DFT results

(041)-oriented orthorhombic barium calcium germanide Ba3Ca2Ge3 surface (space group Cmcm) by r2SCAN meta-GGA -> E_surf 0.5 J/m2
cubic yttrium tantalum carbide YTa26C27 (space group Fm-3m) by r2SCAN meta-GGA -> shear elastic modulus 225 GPa, elastic modulus 549 GPa
BaHf(BO3)2 (space group R-3) by r2SCAN meta-GGA -> enthalpy of formation -3.2 eV/atom
Sb3SeS3 (space group P-1), (001) surface by r2SCAN+D4 -> E_surf 0.1 J/m2
cubic K2NbSbO6 (space group Fm-3m) by r2SCAN meta-GGA -> incompressibility 186 GPa
orthorhombic elemental tantalum (Ta) (space group Cmmm) by r2SCAN meta-GGA -> shear elastic modulus 66 GPa, elastic modulus 180 GPa [observed: Ta (Im-3m): Young's modulus 180 GPa (300 K); Ta (bcc, Im-3m): shear modulus 69.2 GPa]
LiV7O16 (space group Pm) by r2SCAN meta-GGA -> density 3.82 g/cm³, formation energy ΔEcp relative to the most competing phases 29 meV/atom, cohesive energy 5.88 eV/atom, density of states at the Fermi energy 0.18 per eV per atom
triclinic Ge6Si6PoS23 (space group P1) by r2SCANh -> net spin moment 0.0 μ_B/atom
tetragonal magnesium bismuth telluride Mg5Bi2Te2 (space group P-4m2) by HSE06 hybrid DFT -> calculated direct gap Eg^dir 1.60 eV, calculated fundamental gap including spin–orbit effects 1.06 eV
orthorhombic cerium thorium oxide CeTh7O16 (space group Fmmm) by r2SCAN meta-GGA -> r2SCAN high-frequency relative permittivity 4.83
(100)-oriented CsCl-type IrGa surface (space group Pm-3m) by r2SCAN meta-GGA -> E_surf 1.4 J/m2
orthorhombic ordered Sn0.25Ge0.75O2 (space group Cmmm) by r2SCAN meta-GGA -> calculated E_gap 2.1 eV
Mg3SiO4F2 (space group P-1) by HSE06 hybrid DFT -> net spin moment 0.0 μ_B/atom
triclinic Cu15BeB16PSe31 (space group P1) by r2SCANh -> calculated E_gap 1.9 eV
orthorhombic Ta5Ni35CuIn5Te4 (space group Amm2) by r2SCAN meta-GGA -> shear elastic modulus 72 GPa, elastic modulus 188 GPa
BiO2 (space group C2/c) by HSE06 hybrid DFT -> calculated direct gap Eg^dir 2.35 eV, density 8.95 g/cm³ [observed: optical gap 2.0 eV (monoclinic, powder, UV-Vis diffuse reflectance)]
(310)-oriented tetragonal ordered Zr0.2Ti0.8N surface (space group I4/m) by DFT (PBEsol) -> WF 2.8 eV
tetragonal ordered Mg0.2Hg0.8Te (space group I-4m2) by r2SCAN+rVV10 -> mean atomic volume 34 Å³/atom
cubic intermetallic Fe3Ni4Al8 (space group Pm-3m) by r2SCAN meta-GGA -> shear elastic modulus 96 GPa, elastic modulus 235 GPa
(001)-oriented orthorhombic tantalum rhenium oxide TaReO6 surface (space group Cmme) by r2SCAN meta-GGA -> VBM depth below vacuum 7.1 eV
tetragonal intermetallic Pt2CuAl (space group P4/mmm) by r2SCAN meta-GGA -> incompressibility 218 GPa
tetragonal intermetallic Mn4Ni9Hg6 (space group P4/m) by a learned potential, on slabs that it relaxed and DFT didn't -> average surface energy of the equilibrium crystal shape from slabs relaxed with a machine-learned potential rather than DFT 1.45 J/m2, area fraction of the dominant facet family in the Wulff shape (MLIP-relaxed slabs, no DFT relaxation) 33 %, equilibrium crystal shape (ECS) flatness (slabs relaxed by ML potential, not DFT) 1, elongation of the equilibrium crystal shape from slabs relaxed with a machine-learned potential rather than DFT 1.16, ECS sphericity from MLFF-relaxed slabs without DFT relaxation 0.94
(111)-oriented CrB-type zirconium monosilicide surface by r2SCAN meta-GGA -> E_surf 1.6 J/m2
NiTc2O8 (space group P-3) by r2SCAN+U (remark: the magnetic order is undecided) -> site magnetic moment (max.) 1.70 μB, magnetisation μ0M 0.14 T, FM stabilisation energy against the most favourable competing order 0.0 meV per magnetic atom